AgCuInSc (space group F-43m) by SCAN -> ΔEf -0.37 eV atom⁻¹
CdLa3O (space group Pm-3m), uniaxially strained by -1% along [110] by HSE -> softest optical mode frequency at q = 0 (negative if unstable) 73.04 1/cm
Ni3PtSi2 (space group P4mm) by MS2 -> atomic volume 11.8 Å³ per atom
K2InScS4 (space group P-3m1) by GGA-PBEsol -> bulk modulus K 50 GPa
AuCa4Cu3Ga2 (space group Cm), ε_biax = +1% in the (001) plane by HSE -> density of states within about 0.2 eV of the Fermi energy 0.353 states/eV per atom, elastic strain energy 1.494 meV/atom, average in-plane stress (σxx + σyy)/2 (tensile > 0) 1.065 GPa
ThNF (space group R-3m) by SevenNet-0 (machine-learned potential) (remark: without LO-TO splitting) -> highest optical phonon frequency at Γ 531 1/cm
HfS2Se4Zr2 (space group P3m1) by r2SCAN+D3(BJ) -> calculated min. direct gap 1.222 eV
ScSbS2F2 (space group Pmn21) by DFT-LDA (remark: doubtful: it includes the strain energy of another functional's geometry) -> ΔEf -2.12 eV atom⁻¹
AsKMg (space group P4/nmm) by GGA-PBEsol -> ΔEf -0.68 eV atom⁻¹
B2FeLa2NiRh4 (space group I4/mmm) by GGA-PBEsol (remark: without LO-TO splitting) -> highest optical phonon frequency at Γ 627 1/cm
Al6CuGaLa2 (space group P4mm) by HISS (remark: doubtful) -> density of states within about 0.2 eV of the Fermi energy 0.289 states/eV per atom
B2Fe3Mn (space group Fmm2) by GGA-PBEsol -> bulk modulus K 233 GPa